La2O2Te (lanthanum oxytelluride) (space group #139) by HSE06 => computed direct band gap 3.08 eV
Na2PtSe2 (023) (space group #36) by r2SCAN+rVV10 (remark: may be polar) => γ_surf 0.70 J/m2
LiMn3O6 (space group I41/amd) by r2SCAN => ρ 4.36 g/cm3, energy relative to competing phases 29 meV/atom, cohesive energy per atom 4.92 eV per atom
SbAsSe3 (010) (space group #14) by r2SCAN => ionization potential (semilocal DFT) 5.51 eV, depth of the conduction band minimum below the vacuum level in semilocal DFT 3.91 eV